{"compound": "anti-Ruddlesden-Popper Sr4Sb2O", "space_group": "I4/mmm", "system": "Bi substituting for Sr (14-fold site), 25% Bi", "method": "DFT (PBEsol)", "c lattice constant [Å]": 16.39, "avg. dopant–NN distance (2 neighbors) [Å]": 2.605, "ΔV_atom/V_atom [%]": -0.297}
{"compound": "w-BN", "space_group": "P63mc", "system": "(11-20) surface, 5.1 Å film", "method": "DFT (PBEsol)", "average distance from each atom to its closest neighbor [Å]": 1.463, "slab thickness d between the centres of the outermost atoms [Å]": 3.716, "shortest interatomic distance [Å]": 1.417}